Computed values

Q: What does r²SCAN give for a H–H defect pair (H_i–H_i) in rhombohedral LAO?
A: The complex binding energy (positive means attraction) for (H_i-H_i)′′ formed from H_i′ + H_i′ is -0.46 eV.